DFT results

crystal	symmetry	system	theory	result
Ta2MoPd	P4/mmm	(110) surface, 6.9 Å film	EAM (force field)	surface energy per unit area 1.94 J m⁻²
Pd8 Sb1 Zn2	C2/m, monoclinic	(110) slab, t_film = 3.9 Å	DFT-r2SCAN	average nearest-neighbor distance ⟨dNN⟩ 2.570 Å; film thickness t from the outermost nuclear positions 3.142 Å; smallest interatomic separation 2.538 Å
N1 Sr1	C2/m, monoclinic	-	r2SCAN+rVV10	density of states within about 0.2 eV of the Fermi energy 0.493 states/eV per atom
Ag2 Ge1 Hg1 S3 Se1	Cm, monoclinic	-	rMS-RPBEl	calculated band gap 0.31 eV